DFT results

gallium phosphide (GaP), gallium–phosphorus divacancy, charge +1, spin 1/2, about Cs symmetry, nucleus: Ga with 4 P at 2.34 to 2.41 Å, 5.77 Å from the atom with the most spin, mean of 2 alike by hybrid DFT (HSE06) (remark: the isotropic part lacks core polarization) → isotropic hf interaction constant a of ⁶⁹Ga 40.3 MHz, axial hyperfine coupling constant b of ⁶⁹Ga (with A∥ = a + 2b) 5.05 MHz
beta-Ga2O3 (C2/m), Co on Ga's site, charge -1, spin 3/2, on the Ga site with 6 O at a mean 2.00 Å, about Cs symmetry, nucleus: Ga with 4 O at 1.81 to 1.87 Å, 3.34 Å from the atom with the most spin, mean of 2 alike by hybrid DFT (HSE06) (remark: the isotropic part lacks core polarization) → isotropic hf interaction constant a of ⁶⁹Ga 2.62 MHz, axial hyperfine coupling constant b of ⁶⁹Ga (with A∥ = a + 2b) 0.38 MHz
indium gallium zinc oxide (InGaZnO4) (P2/m), Al on the Zn site neighboring N on the O site, Ga and Zn ordered in rows, charge +1, spin 1/2, on the O site with 2 Ga and 2 Zn at a mean 2.03 Å, about Cs symmetry, nucleus: Ga with 4 O at 1.87 to 2.17 Å and 1 N at 1.96 Å, 1.96 Å from the atom with the most spin, mean of 2 alike by hybrid DFT (HSE06) (remark: the isotropic part lacks core polarization) → isotropic hf interaction constant a of ⁶⁹Ga -110 MHz, axial hyperfine coupling constant b of ⁶⁹Ga (with A∥ = a + 2b) -1.52 MHz
gallium nitride (GaN), Fe interstitial, charge +3, spin 5/2, about C3v symmetry, nucleus: Ga with 4 N at 1.93 to 2.02 Å, 4.21 Å from the atom with the most spin, mean of 3 alike by DD-PBE0 on HSE06 geometries (remark: the isotropic part lacks core polarization) → isotropic hf interaction constant a of ⁶⁹Ga 1.05 MHz, axial hyperfine coupling constant b of ⁶⁹Ga (with A∥ = a + 2b) 0.78 MHz
zinc-blende GaAs (F-43m), vacancy of Ga next to interstitial H, charge 0, spin 1, about Cs symmetry, nucleus: Ga with 4 As at 2.45 to 2.47 Å, 2.45 Å from the atom with the most spin, mean of 2 alike by DD-PBE0 on HSE06 geometries (remark: the ground state is unsure; rough, as it's sensitive to the k-mesh; the isotropic part lacks core polarization) → isotropic hf interaction constant a of ⁶⁹Ga -13.5 MHz, axial hyperfine coupling constant b of ⁶⁹Ga (with A∥ = a + 2b) 3.19 MHz
low quartz (SiO2), Ga on the Si site neighboring N on the O site, charge +1, spin 1/2, about C1 symmetry, nucleus: Ga with 3 O at 1.74 to 2.06 Å and 1 N at 1.95 Å, part of the defect, 1.95 Å from the atom with the most spin by DD-PBE0 on HSE06 geometries (remark: the isotropic part lacks core polarization) → isotropic hf interaction constant a of ⁶⁹Ga -107 MHz, axial hyperfine coupling constant b of ⁶⁹Ga (with A∥ = a + 2b) -3.16 MHz